Formula  System  Theory  Remark  Result
Al-terminated CsCl-type NiAl(100) with one adsorbed Al atom per cell  surface cell area 131 Å²  r2SCAN  -  mean Al–Al bond distance between adsorbed atoms and the substrate 2.60 Å
L12 Al3Li(111) under a thin melt-quenched Al2O3 layer  50 atoms/nm² layer, averaged over 2 samples, 111 Å² surface cell  r2SCAN  a learned potential made the layer  mean Al–Al bond distance between adsorbed atoms and the substrate 2.64 Å; average interfacial Al-O bond length (added atoms to substrate) 1.86 Å; average interfacial Li-Al bond length (added atoms to substrate) 2.88 Å; average interfacial Li-O bond length (added atoms to substrate) 1.94 Å